Calculated properties

1. L12 FePt3 in Pm-3m, -1.6% biaxial strain in the (001) plane: SCAN+rVV10 (remark: not the ground state) density of states within about 0.2 eV of the Fermi energy 0.809 states/eV per atom, average Fermi velocity 4.216 10⁵ m/s, spin polarisation of the electronic states near the Fermi level -20.56 %, largest local spin magnetic moment μ_spin 3.488 μ_B, E_strained − E_unstrained 9.024 meV atom⁻¹, average of the two in-plane principal stresses (tension taken as positive) -6.109 GPa; vs lab value: unstrained FePt3 (Pm-3m): ordered moment 3.3 μB (for Fe)
2. Na₂ZnSnTe₄ in I-4, #82: PBEsol (remark: doubtful: it relaxed to a cell whose proportions differ from the given one's by over 8%) conduction-band effective mass 0.21 m₀
3. CaAl₂Sb in P4/mmm, #123: LDA density of states within about 0.2 eV of the Fermi energy 0.437 states/eV per atom
4. Mg7Tl in P-6m2: r2SCAN K_0 41 GPa
5. C₁₂H₁₂Br₁₂ in P-1, #2: optPBE-vdW theoretical lowest direct band-gap energy E_dir 2.996 eV
6. Ag₂ZnGa₂S₅ in Cm, #8: GW (G₀W₀@r²SCAN) theoretical band gap E_g 1.76 eV
7. TaCo in Pm-3m: PBEsol (remark: not the ground state) total magnetic moment per atom 0.79 μ_B/atom
8. La₄ZnAg₅ in Amm2, #38: PBEsol theoretical band gap E_g 0.00 eV
9. Ba2SrP2O8 in R-3m: r2SCAN conduction-band effective mass 0.90 m₀
10. double perovskite Sr2AlTaO6 in Fm-3m: PBEsol V/N 11.8 Å³/atom
11. V₂Ir₃Zn in P4/mmm, #123, pressure: 1.5 GPa: PBEsol V/N 13.4 Å³/atom
12. Sr6TeS4Se in C2/m, at 1.5 GPa: PBEsol (remark: doubtful) conduction-band effective mass 0.39 m₀
13. Fe3GaCd2 in P4/mmm, on the lattice of Fe3GaAl2: PBEsol average nearest-neighbor distance 2.434 Å, Cd-site bond length averaged over the 8 nearest neighbours 2.529 Å
14. AuIn4 in I41/a: SCAN+rVV10 (remark: doubtful: it includes the strain energy of another functional's geometry) formation enthalpy -0.18 eV/atom
15. KCuMnCl₆ in P312, #149: SCAN+rVV10 (remark: doubtful: it includes the strain energy of another functional's geometry) formation enthalpy -1.31 eV/atom
16. AgAuCu3In in P-3m1, P-3m1 order with 0% unlike pairs: PET-OMat-S (machine-learned potential) E − E(P3m1 ordering) 22.21 meV atom⁻¹
17. Mo₃Fe in Pm-3n, #223: HISS minimum optical phonon frequency ω_min at the Γ point (imaginary modes negative) 134.8 cm^-1
18. NiSi₂P₃ in Cm, #8, ordered Cm structure: r2SCAN V/N 17.1 Å³/atom
19. C₂₂H₁₈Cl₂N₂Pd in P-1, #2, pressure: 2 GPa: mTASK theoretical lowest direct band-gap energy E_dir 3.171 eV
20. Y3PbC in Pm-3m: PET-MAD-S 1.6 (machine-learned potential) V/N 23.7 Å³/atom
21. C4Br4S3 in P-1: r²SCAN+D3(BJ) V/N 22.9 Å³/atom
22. Mo₄S₇Te in P3m1, #156: r²SCAN+D3(BJ) elastic stiffness coefficient c44 16.86 GPa, VRH Poisson's ratio 0.217
23. Zn₄InAlO₇ in P6₃/mmc, #194, -2.4% strain applied along the [1-100] axis: LDA theoretical lowest direct band-gap energy E_dir 1.377 eV
24. LiLa₂RuO₆ in P2₁/c, #14, +1.2% biaxial strain parallel to (001): PBEsol strong-absorption onset (α = 10 μm⁻¹) 1.900 eV, optical reflectance for 589 nm light 32.51 %, 589 nm refractive index 3.275, k at 589 nm 1.065, 193 nm refractive index 2.283, k at 193 nm 1.298